Simulation summary

the reaction SiCl4* → SiCl3* + Cl* on Si-terminated CoSi2(111) precovered with 3.6 CO per nm², 1.12 nm² cell by harmonic transition-state theory on r²SCAN+rVV10//rev-vdW-DF2 (remark: the same calculation in rev-vdW-DF2 missed its lab check on clean surfaces' barriers; may be too fast, as any rise to the separated fragments isn't counted) → lg(k_fwd/s⁻¹) at 200 °C -2.5, lg(k_fwd/s⁻¹) at 300 °C 0.2, lg(k_fwd/s⁻¹) at 400 °C 2.0, log₁₀ of the reaction probability per gas-surface collision at 300 °C, without blocking by the layer -11.6
S-substituted 2H-WSe2 (P63/mmc, 6.25% of the Se sublattice, 2.0×10²¹ dopants/cm³), neutral dopants periodically arranged in the layered bulk, cell fixed to the undoped r2SCAN+rVV10 one, spin-orbit interaction omitted by LAK on r²SCAN+rVV10 geometries (remark: not checked against measurements) → v_doped/v_undoped (conduction band velocity, supercell folding corrected, at the filling level for one electron per dopant) 0.97, unfolded conduction-band spectral weight at the Fermi level expected for one electron per dopant 96 %, S contribution to the conduction band at the energy reached by filling it with one electron per dopant 1.8 %, percentage contribution of the replaced atom to the undoped conduction band, at the level it would fill to if each dopant gave one electron 2.3 %
clean mixed-dimer GaP(001)-(2×4) surface, reaction Ga(C2H5)3(g) → Ga(C2H5)2* + C2H5* (dissociative adsorption; Ga(C2H5)2 goes to the P atom and C2H5 to the Ga atom) at the two atoms of one dimer (bare Ga and bare P), periodic surface cell, 2.36 nm² by RPBE//r²SCAN+rVV10 (remark: r2SCAN+rVV10 missed its lab check on barriers) → activation energy from the adsorbed state 0.21 eV, apparent activation energy (TS relative to the separated reactants) 0.24 eV, activation energy of the reverse reaction 0.92 eV, energetic span of the reaction path (largest rise from any state to a later one) 0.24 eV
In-Ga-Zn oxide (amorphous, 5:1:3 metal atomic ratio), O atom (bonded to 4 In at 2.12 to 2.28 Å), sample 6, generated by quenching, no defect introduced by LAK on r²SCAN geometries (remark: such values missed their lab check; a learned potential made the glass) → ¹⁷O NMR quadrupolar coupling parameter C_Q 1.92 MHz